First-principles data

Task: estimate the DFT-HSE06 result for Cd replacing Si (CdSi) in 4H-SiC (4H polytype, charge 0, spin 1, on the hexagonal site of Si, about Cs symmetry, nucleus: Si with 4 C at 1.84 to 1.89 Å, 1.84 Å from the atom with the most spin, mean of 2 alike) (remark: the isotropic part lacks core polarization).
Answer: ²⁹Si a_iso 10.4 MHz and ²⁹Si dipolar hyperfine coupling T (A∥ = a_iso + 2T) -0.20 MHz